Computed values

formula; symmetry; functional; E_form [eV atom⁻¹]; experiment
CeOsZn11; C2/m; DFT-PBE; -0.13; -
TcMnAc2O6; Pmma, No. 51; DFT-r2SCAN; -2.81; -
HfSCl; Pmmn, No. 59; HSE06+D3; -1.84; -
Fe4NaO2N3; Cmc2_1, No. 36; DFT-r2SCAN; -0.71; -
NaY2CuS4; C2/m; DFT-r2SCAN; -1.84; -
SrRh3Sb2; P6/mmm; DFT-r2SCAN; -0.63; -
ZrGeF6; Fm-3m, No. 225; DFT-HSE06; -3.19; -
Ga3MnAs4; I-42m, No. 121; DFT-PBE; -0.19; -
SnNi3; P6_3/mmc, No. 194; DFT-r2SCAN; -0.13; formation enthalpy -99.6 kJ/mol (LT, 298 K, nominal composition Ni0.74Sn0.26, tin solution calorimetry)
Fe2OCl4; P21/m; DFT-r2SCAN; -1.17; -
Li2EuSiS4; I-42m; DFT-PBE; -1.37; -
SrP2N4; I-4; DFT-r2SCAN; -0.96; -